r2SCAN meta-GGA predicts that Y3Ge8 (space group Immm) has a volume of 20.8 Å³ per atom.

the study of doping limits (r²SCAN+rVV10, against HSE06's band edges) gives InGaSb2 (space group Pmc21) a p-type doping limit above the valence-band top of -0.93 eV and a n-type doping limit below the conduction-band bottom of -0.44 eV.

vdW-DF-cx gives CsSi3BP4 (space group P21/m) a density of 2.82 g/cm³ and an energy above competing phases of 46 meV/atom.

r2SCAN meta-GGA gives the (2 1 1) facet of CuSiP2 (space group I-42d) a surface energy of 0.95 J/m².

r2SCAN meta-GGA gives Th3Co3Sn4 (space group I-43d) (remark: the magnetic order is undecided) a magnetic moment of 0.00 μB per atom.

r2SCAN meta-GGA gives Zr26Pd21Cu5Sn26 (space group R3) a density of 8.06 g/cm³, an energy above competing phases of 25 meV/atom, a cohesive energy of 5.09 eV/atom and a states at Fermi level of 0.23 per eV per atom.

r²SCAN+U ΔSCF, scaled to measurement predicts that Ba3CaMgSi2N6 (space group P-1) has an estimated energy of Ce³⁺'s lowest 4f-5d absorption of 1.59 eV.

r²SCAN+rVV10 gives In2Al4As6H (space group P1) a formation energy of -0.34 eV per atom.

r2SCAN meta-GGA predicts that VReFeSi (space group F-43m) has a magnetic moment of 0.00 μB per atom.

a switching path (energies and Berry phases in r²SCAN) predicts that SrThO3 (space group R3c) has an ideal switching field of 12.0 MV/cm.

r2SCAN meta-GGA predicts that CoGa2 (space group Fddd) has a largest atomic moment of 1.10 μB, a magnetisation of 0.29 T, a size of the spin polarisation at Fermi level of 87 % and a lead of parallel spins over the best other order of 42 meV per magnetic atom.

r2SCAN meta-GGA predicts that the (1 0 -2) facet of La15TcO15Se4S8F (space group Pm) has a surface energy of 0.70 J/m².